crystal & space group & case & method & remark & result \\
\hline
RaSrSTe & R3m, rhombohedral & - & r²SCAN & - & hole mass (harmonic mean over directions) 0.533 m_e; shear modulus (Hill average) 21.77 GPa; Young's modulus (Hill average) 54.67 GPa; elastic constant C11 62.05 GPa; elastic constant C12 21.71 GPa \\
rubidium niobium sulfide Rb$_{3}$Nb$_{2}$S$_{11}$ & C2/c, monoclinic & using the K$_{3}$Nb$_{2}$S$_{11}$ cell parameters & r²SCAN & doubtful & hole mass (harmonic mean over directions) 8.363 m_e \\
Mg$_{3}$Al$_{2}$SiO$_{8}$ & Cm, monoclinic & +1% equibiaxial strain in (010), other strain components zero & HLE16 & doubtful & hole mass (harmonic mean over directions) 3.633 m_e \\
Hg$_{2}$Zn$_{5}$S$_{5}$Se$_{2}$ & R3m, rhombohedral & - & r²SCAN & - & hole mass (harmonic mean over directions) 0.417 m_e \\
CBr$_{3}$F & Pnma, orthorhombic & external pressure of 4.5 GPa & r2SCAN+D3(BJ) & - & hole mass (harmonic mean over directions) 1.904 m_e \\
TeSe3O & P1 & +1.5% biaxial strain in the (001) plane & TASK & - & hole mass (harmonic mean over directions) 0.814 m_e \\
CaTiPb2O6 & P4mm & - & GGA-PBEsol & - & hole mass (harmonic mean over directions) 0.694 m_e \\
Ga$_{3}$N$_{2}$P & Cmc2$_{1}$, orthorhombic & - & mBJ & - & hole mass (harmonic mean over directions) 0.529 m_e \\